Calculated properties

Task: estimate the r2SCAN molecular dynamics result for the recoil ejection of GeF from the surface of bare p(2×2) buckled-dimer (100) surface of germanium modified by adding 3.1 HF per square nanometer (recoil: 6.811 eV to whole GeF, direction: outward normal, Ge-Ge bonds to surface: 3, depth of group's Ge below highest atom: 1.66 Å, cell: 1.28 nm², temperature: 0 K, one trajectory).
Answer: maximum restoring force on GeF 3.45 eV/Å, vertical displacement of GeF at maximum force 0.99 Å, emission angle θ with respect to the surface normal as the GeF comes clear 34 deg, in-plane COM kinetic energy of the outgoing GeF as it escapes the surface 0.35 eV, internal kinetic energy of GeF at the moment of escape 0.06 eV and slab kinetic energy as GeF clears the surface 0.39 eV